At the DFT-LDA level, neutral V$_{\mathrm{C}}$ (site 3 of 3) in trigonal Zr$_2$CN (#156) (36-atom simulation cell) shows a density of states within about 0.4 eV of the Fermi level of 0.276 states/eV per atom.